Computed values

r2SCAN+rVV10 run on amorphous Al2O3 film surface with an areal OH density of 7.2/nm², reaction O-H* + MoF6 → O-MoF5* + HF at a full inhibitor layer of bis(dimethylamino)dimethylsilane (bound by SiMe2(NMe2)2 + H* → SiC4H12N* + C2H7N; 1.8 per nm²), less one molecule per cell,, lateral cell area: 1.11 nm² (remark: one patch of a glass that a learned potential made; the slab has a lower form) finished: H–F distance of the forming or breaking bond in the activated complex = 1.24 Å, Mo–O distance of the forming or breaking bond in the activated complex = 1.92 Å, O–H distance of the forming or breaking bond in the activated complex = 1.12 Å, Mo–F distance of the forming or breaking bond in the activated complex = 2.62 Å